First-principles data

According to rMGGAC, SnHg2Cu4GeO8 (space group Amm2) has a D(E) averaged from about 0.4 eV below to about 0.4 eV above E_F of 0.316 states/eV per atom.